DFT results

1. MgNiGe in Pnma, No. 62: DFT-r2SCAN (remark: not checked against measurements) fraction of the Fermi surface area on open sheets 97 %, fraction of the total Fermi surface area in closed hole pockets 3 %, fraction of the total Fermi surface area in closed electron pockets 1 %
2. ScGe2 in Cmcm: DFT-r2SCAN (remark: not checked against measurements) fraction of the Fermi surface area on open sheets 78 %, fraction of the total Fermi surface area in closed hole pockets 20 %, fraction of the total Fermi surface area in closed electron pockets 1 %
3. Zr4Al3 in P6/mmm, No. 191: DFT-r2SCAN (remark: not checked against measurements) fraction of the Fermi surface area on open sheets 81 %, fraction of the total Fermi surface area in closed electron pockets 13 %, fraction of the total Fermi surface area in closed hole pockets 6 %
4. MnP-type palladium monosilicide in Pnma, No. 62: DFT-r2SCAN (remark: not checked against measurements) fraction of the Fermi surface area on open sheets 49 %, fraction of the total Fermi surface area in closed electron pockets 51 %
5. MgAu2Ga in P6_3/mmc, No. 194: DFT-r2SCAN (remark: not checked against measurements) fraction of the Fermi surface area on open sheets 96 %, fraction of the total Fermi surface area in closed hole pockets 3 %
6. Ru2Si in Pnma, No. 62: DFT-r2SCAN (remark: not checked against measurements) fraction of the Fermi surface area on open sheets 94 %, fraction of the total Fermi surface area in closed hole pockets 4 %, fraction of the total Fermi surface area in closed electron pockets 1 %
7. MgAg2Zn in Fm-3m, No. 225: DFT-r2SCAN (remark: not checked against measurements) fraction of the Fermi surface area on open sheets 86 %, fraction of the total Fermi surface area in closed hole pockets 14 %
8. Li2PtIn in F-43m, No. 216: DFT-r2SCAN (remark: not checked against measurements) fraction of the Fermi surface area on open sheets 80 %, fraction of the total Fermi surface area in closed hole pockets 20 %
9. W (wolfram): DFT-r2SCAN (remark: not checked against measurements) fraction of the total Fermi surface area in closed electron pockets 54 %, fraction of the total Fermi surface area in closed hole pockets 45 %
10. B2 RuGa: DFT-r2SCAN (remark: not checked against measurements) fraction of the total Fermi surface area in closed hole pockets 70 %, fraction of the Fermi surface area on open sheets 30 %
11. AuCu3-type MgPd3: DFT-r2SCAN (remark: not checked against measurements) fraction of the total Fermi surface area in closed hole pockets 44 %, fraction of the total Fermi surface area in closed electron pockets 56 %
12. A15 trimolybdenum silicide: DFT-r2SCAN (remark: not checked against measurements) fraction of the Fermi surface area on open sheets 78 %, fraction of the total Fermi surface area in closed hole pockets 19 %, fraction of the total Fermi surface area in closed electron pockets 3 %